Simulation summary

Compound	System	Functional	Remark	Loss of infrared intensity per cell, expressed as that of a single line of equal height [km/mol]
α-cristobalite SiO2(101) with 4.9 single silanols per nm²	loss peak (mostly the O-H stretch of weakly hydrogen-bonded OH bonded to Si) in the infrared difference spectrum (after less before, reacting groups only, field normal to the surface, 20 cm-1 line width) of the step O-HfCl3* + H2O2 → O-HfCl2(OOH)* + HCl (earlier: HfCl4 binds at O-H and loses Cl as HCl), 1.6 nm² cell	r2SCAN+rVV10	not checked against measurements; the product may have lower forms	79